1. orthorhombic Si2CO6 (space group C222): DFT-PBEsol (remark: doubtful) hole conductivity effective mass (directional harmonic mean) 2.422 m_e
2. cubic caesium auride (CsAu) (space group Pm-3m), uniaxial strain ε = -2.25% along [111]: DFT-r2SCAN hole conductivity effective mass (directional harmonic mean) 0.133 m_e
3. Sc5In3N8 (space group Pmm2), +2.4% uniaxial strain along [010], other dimensions held: DFT-PBE (remark: doubtful) hole conductivity effective mass (directional harmonic mean) 0.613 m_e
4. GaAlN2 (space group P3m1), -1% biaxial strain in the (0001) plane: PBE+D3(BJ) hole conductivity effective mass (directional harmonic mean) 0.612 m_e
5. rhombohedral double perovskite Ba2BiTaO6, biaxially strained by -1% in the (0001) plane: DFT-PBEsol hole conductivity effective mass (directional harmonic mean) 0.395 m_e, strain energy 2.416 meV/atom, average of the two in-plane principal stresses (tension taken as positive) -2.305 GPa
6. Zn4Se3Te (space group P3m1): mBJ hole conductivity effective mass (directional harmonic mean) 0.406 m_e
7. tetragonal magnesium dihydride: GLLB-SC (remark: doubtful) hole conductivity effective mass (directional harmonic mean) 1.526 m_e
8. tetragonal Ba2TiSnO6 (space group P4/mmm), under 12 GPa pressure: DFT-r2SCAN (remark: doubtful) hole conductivity effective mass (directional harmonic mean) 1.430 m_e
9. cubic SrCaHf2O6 (space group Fm-3m): SCAN (remark: doubtful) hole conductivity effective mass (directional harmonic mean) 1.258 m_e
10. Ga6P5As (space group P-4m2), +1% uniaxial strain along [100]: GLLB-SC hole conductivity effective mass (directional harmonic mean) 0.225 m_e
11. rhombohedral ScGaO3 (space group R3c), lattice parameters set to InGaO3 values: DFT-PBEsol (remark: doubtful) hole conductivity effective mass (directional harmonic mean) 0.923 m_e
12. rhombohedral CuBiF4 (space group R-3m): PBEsol+U (remark: doubtful) hole conductivity effective mass (directional harmonic mean) 5.373 m_e